DFT results

With r2SCAN+rVV10, we obtain for adsorbed NH$_{2}$ on clean TiN(100) (non-dissociative adsorption, θ = 0.86 nm⁻²) a shortest bond from adsorbate N to surface Ti of 1.94 Å and a largest N-H bond length change upon adsorption of -0.015 Å.
Calculations on N$_{2}$ on the Si/Ti-terminated C54 TiSi$_{2}$(131) surface (a < b < c setting) with rev-vdW-DF2 yield a shortest N–Ti bond length between adsorbate and surface of 2.01 Å and an internal N-N bond length of the adsorbate of 1.19 Å.
With r2SCAN+rVV10, we obtain for tBuNH2 adsorbed on bare anatase TiO2(101) (non-dissociative adsorption, θ = 0.86 nm⁻²) a shortest bond from adsorbate N to surface Ti of 2.28 Å, a shortest H···O hydrogen-bond distance (adsorbate N-H donor) of 2.29 Å and a largest C-N bond length change upon adsorption of 0.022 Å.